DFT results

Compound  Symmetry  System  Theory  Remark  Result
HfC  #225  Mn_i migration  r²SCAN  -  QTAIM charge of Mn in the ground-state configuration 0.65 e; Mn magnetic moment in the lowest-energy configuration 2.34 Bohr magnetons; defect relaxation volume in the ground state 18.7 Å^3; shortest Mn–C interatomic distance in the most stable configuration 1.95 angstrom; shortest Mn–Hf interatomic distance in the most stable configuration 2.36 angstrom
Al3Ti  #139  manganese diffusion by exchange with a vacancy, starting from Mn on Al's site and a vacancy of Al, whose lowest pair has Mn moved to Ti's site  r²SCAN  -  QTAIM charge of Mn in the ground-state configuration -0.28 e; Mn magnetic moment in the lowest-energy configuration 3.25 Bohr magnetons; defect relaxation volume in the ground state -3.3 Å^3; shortest Mn–Al interatomic distance in the most stable configuration 2.60 angstrom; shortest Mn–Ti interatomic distance in the most stable configuration 2.72 angstrom
RuSi  Pm-3m  Mn migration by the interstitial mechanism  r²SCAN  -  QTAIM (Bader) net atomic charge of Mn at the saddle point -0.41 e; magnetic moment of Mn at the transition state 0.81 Bohr magnetons; relaxation volume at the saddle point 21.8 Å^3; d_min(Mn-Si) at the TS 2.03 angstrom; d_min(Mn-Ru) at the TS 2.08 angstrom
W2N  #141  manganese substituting for tungsten (MnW)  r²SCAN  -  Bader charge on Mn 0.83 e; magnetic moment on the Mn atom 3.52 Bohr magnetons; relaxation volume ΔV_rel -0.3 Å^3; minimum Mn-N distance 2.14 angstrom; minimum Mn-W distance 2.77 angstrom
extra manganese atom in fluorosilicate glass (SiOF) with F content of 7%  -  charge +2, mean over cells' lowest sites  r²SCAN  the glass is a bond-switching model  Bader charge on the Mn atom 1.60 e; net spin moment 5 Bohr magnetons
Ti3SiC2  #194  manganese diffusion by exchange with a vacancy, on Si's site, paired with a vacancy of Si  r²SCAN  -  QTAIM (Bader) net atomic charge of Mn at the saddle point -0.37 e; magnetic moment of Mn at the transition state 3.27 Bohr magnetons; relaxation volume at the saddle point 4.2 Å^3; d_min(Mn-Si) at the TS 2.48 angstrom; d_min(Mn-Ti) at the TS 2.48 angstrom